Relaxed structures from a DFT study of an O vacancy near the interface of HfSiO4 on Si(001)

They can include metastable forms and reference structures, such as a clean host or a free molecule. Learned potentials proposed many of the starting structures, and made any amorphous part.

A periodic cell (H4Hf19O87Si123, charge +2), relaxed in HSE06:
233
Lattice="10.8885 0 0 0 10.8885 0 -1.2979 0.0441 32.6726" pbc="T T T"
O 1.2 3.941 0.088
O 3.598 6.814 0.097
O 9.244 1.425 0.151
Si 0.246 5.222 0.477
Si 4.821 5.77 0.479
Si 5.631 10.248 0.481
Si 8.1 2.492 0.633
Si 7.428 8.651 0.65
Si 10.345 0.347 0.707
Si 2.554 7.922 0.741
Si 2.273 2.886 0.763
Si 9.322 4.177 1.734
Si 6.486 1.237 1.782
Si 6.454 6.873 1.816
Si 3.839 4.143 1.925
Si 3.845 9.525 1.872
Si 9.188 9.569 1.898
Si 1.04 1.411 2.058
Si 1.104 6.725 2.073
Si 7.892 5.484 3.096
Si 5.194 2.681 3.161
Si 10.559 8.171 3.23
Si 2.469 10.883 3.239
Si 7.859 0.024 3.291
Si 10.575 2.845 3.294
Si 5.126 8.147 3.295
Si 2.505 5.426 3.397
Si 6.569 4.079 4.5
Si 3.814 1.378 4.582
Si 9.23 1.419 4.606
Si 9.197 6.81 4.569
Si 1.086 9.517 4.571
Si 6.506 9.528 4.627
Si 1.08 4.095 4.688
Si 3.826 6.82 4.705
Si 10.62 0.024 5.913
Si 5.224 5.418 5.939
Si 5.154 0.018 5.963
Si 2.449 2.702 5.978
Si 7.884 2.763 5.953
Si 10.581 5.483 5.961
Si 2.427 8.189 5.985
Si 7.869 8.16 5.963
Si 1.084 1.342 7.328
Si 6.532 1.385 7.301
Si 3.83 4.084 7.291
Si 9.248 4.103 7.328
Si 1.061 6.826 7.318
Si 6.538 6.787 7.338
Si 3.797 9.549 7.334
Si 9.262 9.541 7.272
Si 2.453 5.453 8.628
Si 7.902 10.894 8.63
Si -0.273 2.725 8.669
Si 5.179 2.738 8.658
Si 7.901 5.445 8.706
Si -0.285 8.193 8.658
Si 5.16 8.164 8.672
Si 2.441 10.891 8.702
Si 3.833 1.383 10.013
Si 9.242 1.354 10.016
Si 1.118 4.091 10.001
Si 6.525 4.077 10.05
Si 3.783 6.804 10.024
Si 9.266 6.831 10.029
Si 1.079 9.511 10.042
Si 6.554 9.532 10.003
Si 5.201 0.019 11.348
Si -0.24 5.461 11.344
Si 7.872 2.687 11.395
Si 2.507 2.762 11.365
Si 5.149 5.455 11.381
Si 2.426 8.144 11.411
Si 7.896 8.178 11.387
Si -0.284 10.878 11.368
Si 1.127 1.375 12.636
Si 9.266 4.095 12.645
Si 6.522 6.804 12.726
Si 3.845 9.546 12.681
Si 6.505 1.333 12.802
Si 3.843 4.104 12.797
Si 1.08 6.768 12.795
Si 9.252 9.533 12.758
Si -0.226 2.736 13.93
Si 7.874 5.386 14.015
Si 2.478 10.902 14.001
Si -0.322 8.132 14.113
Si 5.147 8.198 14.087
Si 7.885 10.86 14.15
Si 5.204 2.749 14.188
Si 2.476 5.438 14.177
Si 9.32 1.424 15.297
Si 1.142 9.52 15.335
Si 1.073 4.008 15.415
Si 9.117 6.782 15.415
Si 3.718 1.451 15.507
Si 6.631 4.065 15.543
Si 3.867 6.826 15.522
Si 6.642 9.386 15.588
Si 4.828 10.533 16.382
Si -0.118 0.137 16.561
Si -0.479 5.271 16.587
Si 5.629 5.836 16.695
Si 8.353 2.951 16.786
Si 2.694 8.468 16.751
Si 1.998 2.41 16.898
Si 7.351 7.465 16.885
O 9.383 4.164 17.24
O 0.953 1.18 17.296
O 3.837 9.652 17.401
H 10.03 10.284 17.612
O 0.305 6.181 17.683
O 8.123 2.059 18.103
H 5.241 5.476 18.08
O 2.074 8.24 18.246
O 2.299 2.933 18.395
O 7.633 7.54 18.494
Hf 0.545 7.218 19.289
O -0.318 0.542 19.835
O 9.89 8.618 19.779
Hf 3.159 9.471 19.773
O 3.098 0.711 19.929
Hf 8.799 1.772 19.953
Hf 1.447 2.186 20.045
O 9.793 5.932 20.022
O 4.139 7.828 20.048
O -0.177 3.324 20.159
O 1.247 9.308 20.244
O 7.61 0.329 20.324
O 4.311 5.157 20.253
O 1.927 6.36 20.315
Hf 8.233 7.318 20.371
O 5.037 2.543 20.451
O 8.272 3.689 20.455
Si -0.253 9.918 20.485
O 5.247 10.644 20.563
Si 9.655 4.441 20.739
Si 3.491 6.489 20.72
Si 4.416 1.118 20.833
O 2.642 3.296 21.136
Si 4.172 3.797 21.089
O 7.599 8.983 21.311
Si 6.687 10.375 21.464
O 7.051 6.234 21.66
O 1.348 1.021 21.945
O 3.107 9.713 22.007
O 9.298 1.739 22.119
O -0.604 9.984 22.054
O 9.909 4.768 22.311
O 3.618 6.658 22.293
O 3.935 1.226 22.449
O 9.285 7.397 22.353
O 6.897 0.63 22.64
O 4.794 4.012 22.599
O 5.754 9.278 22.649
Si 2.608 0.234 22.66
Si 7.995 1.724 23.138
Si 9.66 6.082 23.233
Hf 7.367 8.042 23.241
Hf -0.21 0.474 23.329
Hf 6.562 5.118 23.316
O 7.234 3.126 23.403
Hf 4.142 8.23 23.356
O 5.744 6.976 23.906
O 2.099 8.04 24.049
O 1.977 0.105 24.126
O 8.247 5.959 24.07
O 0.055 6.229 24.165
Hf 4.652 2.857 24.334
O 8.886 1.05 24.354
O 7.882 9.198 24.662
Si 1.332 6.874 24.896
O -0.198 10.128 24.935
O 5.509 1.242 24.992
O 5.608 4.391 25.206
O 2.418 5.719 25.248
O 4.003 9.222 25.189
O 2.994 3.186 25.304
Hf 1.784 9.471 25.765
Hf 8.894 10.369 25.827
Si 2.499 4.438 26.233
O 0.925 7.746 26.192
Si 5.87 1.073 26.554
Si 4.532 9.248 26.725
O 7.434 0.738 26.862
O 1.05 4.289 26.948
O -1.063 1.189 26.969
O 5.617 8.108 27.081
O 5.111 10.686 27.129
O 5.55 2.491 27.219
O 1.182 10.659 27.225
Hf 5.687 4.421 27.338
O 8.969 9.203 27.412
O 3.569 4.638 27.459
O 3.135 9.128 27.509
O 7.611 4.703 27.775
Si 0.198 0.796 27.853
O 1.124 2.032 28.415
Hf 8.387 1.107 28.672
O 5.17 6.146 28.713
Si 5.784 7.652 28.655
Hf 0.585 4.103 28.801
O 9.561 3.204 28.905
Si 8.463 8.904 28.913
Si 8.641 4.589 29.021
O 7.371 7.696 29.001
O 3.534 0.862 29.069
O -0.935 5.601 29.083
O -0.608 0.322 29.204
O 5.249 3.816 29.517
O 7.822 10.281 29.453
Si 2.306 1.704 29.591
O 4.887 8.592 29.583
O 7.139 2.087 29.743
O 1.606 5.721 29.665
Hf 3.341 9.812 29.724
Hf 3.642 5.055 29.763
O -1.098 8.519 29.828
O 2.4 3.315 29.908
O 1.611 8.798 29.944
Si 6.533 3.394 30.435
O 7.712 4.539 30.355
Hf 0.158 7.025 30.432
O 1.581 0.663 30.605
Hf 0.182 10.105 30.759
O 3.969 5.365 31.633
O 3.852 10.277 31.599
O -0.955 6.098 31.744
O 6.095 3.16 31.957
H 6.551 8.293 31.953
O 0.408 8.421 32.069
O -1.043 10.785 32.071
H 1.673 2.231 32.337

A periodic cell (H4Hf19O87Si123, charge +1, net moment 1 μB), relaxed in HSE06:
233
Lattice="10.8885 0 0 0 10.8885 0 -1.2979 0.0441 32.6726" pbc="T T T"
O 9.245 1.419 0.148
O 1.2 3.937 0.086
O 3.596 6.809 0.091
Si 0.246 5.219 0.475
Si 4.82 5.765 0.472
Si 5.628 10.243 0.473
Si 8.102 2.488 0.632
Si 7.426 8.648 0.648
Si 10.345 0.341 0.706
Si 2.552 7.917 0.737
Si 2.273 2.882 0.764
Si 9.322 4.172 1.735
Si 6.485 1.232 1.779
Si 6.452 6.866 1.812
Si 3.839 4.14 1.924
Si 3.843 9.52 1.868
Si 9.187 9.565 1.899
Si 1.039 1.406 2.057
Si 1.103 6.722 2.072
Si 7.891 5.479 3.096
Si 5.194 2.676 3.161
Si 10.558 8.167 3.232
Si 2.468 10.878 3.238
Si 7.857 0.02 3.292
Si 10.575 2.839 3.295
Si 5.125 8.142 3.292
Si 2.504 5.423 3.397
Si 6.568 4.075 4.503
Si 3.811 1.374 4.583
Si 9.228 1.416 4.609
Si 9.195 6.806 4.571
Si 1.085 9.515 4.575
Si 6.503 9.521 4.626
Si 1.08 4.091 4.689
Si 3.826 6.817 4.706
Si 10.62 0.022 5.918
Si 5.224 5.416 5.943
Si 5.151 0.011 5.962
Si 2.447 2.699 5.982
Si 7.882 2.759 5.957
Si 10.58 5.478 5.963
Si 2.428 8.188 5.989
Si 7.868 8.156 5.966
Si 1.083 1.341 7.335
Si 6.527 1.376 7.298
Si 3.83 4.081 7.296
Si 9.247 4.1 7.334
Si 1.061 6.823 7.319
Si 6.538 6.784 7.345
Si 3.796 9.547 7.343
Si 9.26 9.538 7.277
Si 2.452 5.453 8.632
Si 7.897 10.891 8.634
Si -0.276 2.724 8.678
Si 5.178 2.728 8.658
Si 7.899 5.441 8.715
Si -0.283 8.189 8.661
Si 5.161 8.162 8.683
Si 2.44 10.891 8.714
Si 3.833 1.384 10.027
Si 9.233 1.351 10.022
Si 1.118 4.094 10.008
Si 3.782 6.8 10.034
Si 9.268 6.832 10.034
Si 6.554 9.532 10.016
Si 6.521 4.064 10.05
Si 1.073 9.509 10.052
Si 5.201 0.02 11.365
Si 7.864 2.68 11.406
Si 2.502 2.765 11.376
Si 5.149 5.436 11.38
Si -0.238 5.465 11.353
Si 2.431 8.151 11.421
Si 7.9 8.173 11.398
Si -0.298 10.877 11.375
Si 1.125 1.364 12.633
Si 9.267 4.091 12.646
Si 6.515 6.791 12.715
Si 3.847 9.546 12.699
Si 6.504 1.333 12.83
Si 3.841 4.1 12.816
Si 1.084 6.778 12.805
Si 9.242 9.536 12.782
Si -0.224 2.731 13.926
Si 2.492 0.046 14.008
Si 7.875 5.386 14.01
Si -0.31 8.145 14.133
Si 5.184 8.194 14.072
Si 5.179 2.731 14.221
Si 2.479 5.453 14.192
Si 7.861 10.84 14.193
Si 9.319 1.423 15.297
Si 1.163 9.552 15.341
Si 1.073 4.009 15.411
Si 9.11 6.793 15.412
Si 3.734 1.382 15.542
Si 6.625 4.069 15.537
Si 3.889 6.857 15.514
Si 6.532 9.412 15.607
Si -0.102 0.163 16.574
Si -0.489 5.27 16.57
Si 5.648 5.857 16.688
Si 8.348 2.956 16.775
Si 2.745 8.524 16.75
Si 4.985 10.73 16.773
Si 2.034 2.416 16.878
Si 7.345 7.517 16.862
O 9.376 4.168 17.234
O 0.954 1.213 17.331
O 3.813 9.679 17.531
H 10.043 10.302 17.618
O 0.294 6.163 17.681
O 8.133 2.071 18.104
H 5.261 5.492 18.072
O 2.076 8.204 18.218
O 2.322 2.959 18.381
O 7.64 7.558 18.483
Hf 0.554 7.219 19.262
Hf 3.176 9.471 19.688
O -0.315 0.55 19.833
O 9.902 8.62 19.776
O 3.093 0.712 19.935
Hf 8.803 1.783 19.942
Hf 1.449 2.182 19.993
O 9.789 5.935 20.016
O -0.18 3.322 20.145
O 4.127 7.829 20.057
O 4.298 5.164 20.248
O 1.267 9.329 20.207
O 7.618 0.341 20.331
O 1.91 6.358 20.321
Hf 8.241 7.331 20.344
O 5.033 2.548 20.446
O 8.273 3.693 20.469
Si -0.232 9.922 20.47
O 5.251 10.651 20.572
Si 9.661 4.445 20.731
Si 3.474 6.492 20.719
Si 4.412 1.12 20.827
O 2.63 3.291 21.116
Si 4.155 3.798 21.07
O 7.6 8.987 21.303
Si 6.692 10.381 21.458
O 7.052 6.24 21.647
O 1.348 1.029 21.945
O 3.113 9.718 22.027
O -0.584 9.982 22.042
O 9.303 1.742 22.127
O 9.926 4.772 22.303
O 3.603 6.655 22.295
O 9.283 7.4 22.356
O 3.935 1.24 22.451
O 6.902 0.621 22.648
O 4.783 4.019 22.581
O 5.758 9.276 22.648
Si 2.608 0.24 22.655
Si 7.994 1.724 23.137
Si 9.656 6.08 23.226
Hf 7.361 8.037 23.224
Hf -0.206 0.48 23.309
Hf 6.552 5.125 23.283
Hf 4.125 8.244 23.329
O 7.216 3.118 23.397
O 5.739 6.968 23.888
O 2.083 8.041 24.046
O 1.977 0.118 24.127
O 8.241 5.941 24.057
O 0.041 6.227 24.178
Hf 4.649 2.847 24.299
O 8.883 1.05 24.356
O 7.885 9.18 24.661
Si 1.323 6.875 24.896
O -0.196 10.129 24.927
O 5.502 1.245 24.994
O 5.599 4.374 25.201
O 2.411 5.721 25.249
O 3.993 9.217 25.181
O 2.996 3.185 25.287
Hf 1.775 9.476 25.747
Hf 8.893 10.363 25.807
Si 2.501 4.432 26.219
O 0.923 7.749 26.194
Si 5.869 1.068 26.551
Si 4.526 9.244 26.714
O 7.432 0.726 26.855
O 1.053 4.276 26.94
O -1.065 1.188 26.968
O 5.612 8.104 27.072
O 5.108 10.681 27.123
O 5.565 2.48 27.238
O 1.182 10.653 27.225
Hf 5.687 4.41 27.313
O 8.973 9.207 27.407
O 3.569 4.625 27.45
O 3.135 9.125 27.51
Si 0.194 0.789 27.848
O 7.611 4.698 27.764
O 1.12 2.025 28.414
Si 5.782 7.644 28.643
Hf 8.383 1.096 28.662
O 5.171 6.137 28.699
Hf 0.585 4.098 28.791
O 9.561 3.201 28.896
Si 8.463 8.9 28.903
Si 8.64 4.585 29.009
O 7.371 7.691 28.987
O 3.529 0.855 29.068
O -0.935 5.598 29.074
O -0.612 0.315 29.2
O 7.818 10.274 29.45
O 5.249 3.809 29.52
Si 2.302 1.698 29.589
O 4.886 8.578 29.579
O 7.147 2.081 29.745
O 1.606 5.714 29.657
Hf 3.34 9.8 29.71
Hf 3.647 5.046 29.752
O -1.101 8.511 29.823
O 2.399 3.309 29.903
O 1.609 8.791 29.938
O 7.712 4.537 30.345
Si 6.536 3.389 30.431
Hf 0.157 7.018 30.425
O 1.575 0.66 30.606
Hf 0.179 10.099 30.755
O 3.965 5.362 31.623
O 3.851 10.266 31.589
O -0.953 6.09 31.739
O 6.102 3.158 31.954
H 6.551 8.291 31.951
O 0.407 8.414 32.063
O -1.045 10.777 32.069
H 1.673 2.229 32.337

A periodic cell (H4Hf19O87Si123), relaxed in HSE06:
233
Lattice="10.8885 0 0 0 10.8885 0 -1.2979 0.0441 32.6726" pbc="T T T"
O 1.206 3.947 0.114
O 3.606 6.83 0.101
O 9.265 1.44 0.173
Si 4.833 5.779 0.439
Si 0.255 5.236 0.478
Si 5.626 10.255 0.458
Si 8.12 2.512 0.64
Si 10.363 0.354 0.715
Si 2.554 7.935 0.731
Si 7.436 8.672 0.656
Si 2.287 2.897 0.778
Si 6.49 1.253 1.774
Si 9.333 4.197 1.75
Si 6.456 6.885 1.808
Si 3.855 4.168 1.923
Si 3.846 9.54 1.869
Si 9.193 9.59 1.915
Si 1.051 1.424 2.073
Si 1.108 6.746 2.075
Si 7.897 5.508 3.107
Si 5.205 2.703 3.167
Si 10.567 8.193 3.246
Si 2.481 0.012 3.254
Si 7.859 0.05 3.3
Si 10.587 2.865 3.308
Si 5.132 8.166 3.294
Si 2.514 5.45 3.4
Si 6.573 4.107 4.516
Si 3.82 1.406 4.598
Si 9.231 1.448 4.622
Si 9.2 6.837 4.587
Si 1.091 9.545 4.592
Si 6.505 9.553 4.638
Si 1.089 4.124 4.702
Si 3.829 6.849 4.715
Si 10.623 0.058 5.935
Si 5.158 0.047 5.985
Si 2.455 2.734 6
Si 7.888 2.795 5.975
Si 5.228 5.452 5.958
Si 10.587 5.512 5.982
Si 2.434 8.22 6.009
Si 7.873 8.193 5.984
Si 6.532 1.421 7.326
Si 3.833 4.121 7.317
Si 1.064 6.862 7.343
Si 9.262 9.579 7.298
Si 1.084 1.382 7.356
Si 9.248 4.14 7.357
Si 6.538 6.825 7.365
Si 3.798 9.585 7.367
Si 2.44 0.045 8.739
Si 7.901 0.045 8.663
Si -0.275 2.765 8.705
Si 5.183 2.78 8.689
Si 2.457 5.494 8.66
Si 7.9 5.486 8.74
Si -0.281 8.235 8.687
Si 5.165 8.204 8.712
Si 3.836 1.43 10.049
Si 1.118 4.139 10.036
Si 9.233 1.397 10.057
Si 6.517 4.128 10.092
Si 3.782 6.846 10.068
Si 9.262 6.885 10.061
Si 1.071 9.558 10.085
Si 6.554 9.58 10.05
Si -0.299 0.037 11.42
Si 5.198 0.07 11.399
Si 7.855 2.728 11.437
Si 2.507 2.809 11.401
Si -0.239 5.522 11.374
Si 5.152 5.51 11.442
Si 7.9 8.226 11.439
Si 2.436 8.204 11.455
Si 1.143 1.405 12.67
Si 9.259 4.151 12.658
Si 3.85 9.598 12.744
Si 1.077 6.838 12.832
Si 6.505 6.888 12.796
Si 9.232 9.589 12.835
Si 6.494 1.384 12.87
Si 3.837 4.146 12.85
Si -0.219 2.793 13.921
Si 7.87 5.441 14.037
Si 2.497 0.083 14.065
Si 2.473 5.51 14.209
Si -0.305 8.205 14.181
Si 5.189 8.319 14.188
Si 7.842 10.896 14.249
Si 5.16 2.771 14.27
Si 9.328 1.49 15.284
Si 1.048 4.074 15.412
Si 9.088 6.859 15.436
Si 1.173 9.597 15.416
Si 3.868 6.912 15.54
Si 3.72 1.416 15.612
Si 6.619 4.12 15.562
Si 6.506 9.589 15.788
Si -0.122 0.233 16.592
Si -0.514 5.318 16.581
Si 5.633 5.916 16.695
Si 8.348 2.991 16.784
Si 2.751 8.543 16.834
Si 2.005 2.488 16.882
Si 7.32 7.587 16.882
Si 4.917 10.893 17.097
O 9.358 4.211 17.247
O 0.894 1.314 17.368
O 3.844 9.635 17.593
H 9.974 10.374 17.596
O 0.312 6.182 17.669
O 8.136 2.056 18.074
H 5.256 5.555 18.083
O 2.082 8.166 18.276
O 2.365 3.01 18.365
O 7.631 7.528 18.488
Hf 0.588 7.14 19.316
Si 4.764 0.912 19.397
O 3.113 0.593 19.547
O -0.346 0.417 19.807
O 9.906 8.531 19.75
Hf 8.815 1.702 19.925
Hf 1.517 2.061 19.943
Hf 3.19 9.367 19.872
O 5.066 2.379 20.029
O 9.812 5.857 19.998
O -0.124 3.222 20.135
O 4.142 7.681 20.084
O 7.471 0.368 20.233
O 4.329 4.997 20.205
O 1.944 6.21 20.324
Hf 8.242 7.267 20.344
O 1.253 9.183 20.314
O 8.323 3.617 20.428
O 5.182 10.487 20.36
Si -0.242 9.814 20.481
Si 9.716 4.359 20.705
Si 3.517 6.313 20.722
Si 4.269 3.538 20.905
O 2.734 3.093 21.05
O 7.584 8.972 21.235
Si 6.591 10.338 21.375
O 7.039 6.212 21.633
O 1.368 0.915 21.856
O 3.156 9.731 22.028
O -0.637 9.872 22.039
O 9.301 1.615 22.067
O 9.955 4.706 22.277
O 3.638 6.515 22.302
O 9.277 7.335 22.329
O 4.951 3.781 22.396
O 6.882 0.549 22.588
O 5.712 9.221 22.551
Si 2.641 0.258 22.686
O 3.807 1.305 22.917
Si 7.992 1.632 23.085
Si 9.645 6.009 23.2
Hf 7.327 7.992 23.161
Hf -0.208 0.362 23.284
O 7.34 3.082 23.341
Hf 6.548 5.009 23.28
Hf 4.116 8.158 23.299
O 5.733 6.951 23.867
O 8.234 5.862 24.024
O 2.071 7.958 23.996
Hf 4.562 2.659 24.141
O 1.817 10.861 24.065
O 0.026 6.162 24.162
O 8.875 0.952 24.312
O 7.827 9.108 24.642
Si 1.327 6.792 24.859
O -0.26 10.002 24.931
O 5.682 1.318 24.987
O 5.609 4.369 25.116
O 2.421 5.642 25.198
O 3.947 9.172 25.154
O 3.014 3.105 25.291
Hf 1.72 9.413 25.699
Hf 8.839 10.291 25.779
Si 2.527 4.364 26.185
O 0.947 7.659 26.17
Si 5.9 1.094 26.548
Si 4.499 9.268 26.679
O 7.422 0.644 26.902
O 9.806 1.153 26.944
O 1.078 4.241 26.922
O 5.017 10.745 27.029
O 5.63 8.177 27.068
Hf 5.706 4.417 27.166
O 1.177 10.623 27.178
O 5.644 2.492 27.28
O 3.594 4.588 27.418
O 8.967 9.156 27.4
O 3.14 9.106 27.521
O 7.618 4.716 27.713
Si 0.188 0.756 27.806
O 1.11 1.991 28.392
O 5.171 6.13 28.62
Si 5.777 7.641 28.614
Hf 8.389 1.079 28.66
Hf 0.589 4.08 28.762
O 9.557 3.2 28.854
Si 8.46 8.877 28.897
Si 8.637 4.589 28.96
O 7.36 7.675 28.99
O 3.512 0.821 29.07
O -0.929 5.594 29.052
O -0.605 0.283 29.173
O 7.833 10.253 29.458
Si 2.285 1.676 29.574
O 5.248 3.798 29.555
O 1.606 5.698 29.634
O 4.88 8.539 29.59
Hf 3.678 5.023 29.696
Hf 3.335 9.762 29.682
O 7.175 2.065 29.778
O -1.105 8.491 29.823
O 2.393 3.291 29.871
O 1.594 8.775 29.927
O 7.722 4.542 30.305
Si 6.554 3.39 30.423
Hf 0.165 7.001 30.396
O 1.552 0.663 30.613
Hf 0.17 10.092 30.745
O 3.955 5.385 31.588
O 3.845 10.253 31.581
O -0.94 6.09 31.736
O 6.143 3.19 31.965
H 6.573 8.315 31.963
O 0.41 8.416 32.059
O -1.038 10.782 32.077
H 1.681 2.242 32.349
